First-principles data

Within r²SCAN+D4, from the Fermi surface, LiZrSb (P4/nmm) is found to have a directionally averaged Drude plasma energy of 2.64 eV.

Within DFT-HSE06, CrF$_{6}$Mo (R$\bar{3}$, No. 148) is found to have a highest zone-centre vibrational wavenumber from HSE06, excluding the LO shift of 657 cm^-1, a HSE06 integrated intensity of the strongest infrared band of 1949 km/mol per formula unit, a total IR intensity per unit volume (HSE06) of 30.28 km/mol per Å³, a relative contribution of the most intense peak to the total infrared intensity at the HSE06 level of 58 % and a HSE06 frequency of the most intense IR mode of 513 cm^-1.

BaP$_{2}$ (P2$_{1}$/c, No. 14) was studied in r²SCAN+rVV10, where its cell volume per atom equals 26.6 Å³ per atom.

Within r²SCAN+DMFT at 600 K with a fixed double counting, Co$_{12}$Na$_{2}$Si$_{7}$ (P$\bar{6}$, No. 174) is found to have a change in resistivity ρ on lowering the assumed scattering rate from Γ to Γ/10 of 57 %.

BaSb$_{2}$Sn (P2$_{1}$/m, No. 11) was studied in r²SCAN+rVV10, where its K$_{0}$ equals 36 GPa.

Within r²SCAN+U, SnVO4 (Cmmm) is found to have a cell volume per atom of 10.9 Å³ per atom.

Within r²SCAN+U, Ag$_{2}$MnO$_{7}$V$_{2}$ (P$\bar{4}$2$_{1}$m, No. 113) (remark: without LO-TO splitting) is found to have a highest optical phonon frequency at Γ of 895 cm^-1.

Within DFT-HSE06, GeH$_{2}$La$_{2}$ (P$\bar{3}$m1, No. 164) is found to have a ΔE$_{f}$ of -0.72 eV atom⁻¹.

Zn2Al2S5 (C2) (temperature: 300, bands: hse06, carriers: electrons, doping: 19) was studied in strained cells' stresses (r²SCAN), where its longitudinal (P-wave) modulus fed into AMSET equals 91 GPa.

HfNZr$_{2}$ (P6$_{3}$/mmc, No. 194) was studied in r²SCAN, from the Fermi surface, where its directionally averaged Drude plasma energy equals 3.53 eV.

Within DFT-r2SCAN, double perovskite MgNd$_{2}$O$_{6}$Ti is found to have a cell volume per atom of 11.9 Å³ per atom.

Within an optimally tuned hybrid (PBE-based, with a spin-orbit correction), HIPbSe (P6$_{3}$mc, No. 186) is found to have a theoretical E$_{g}$,dir − E$_{g}$,fund (OT hybrid functional) of 0.86 eV.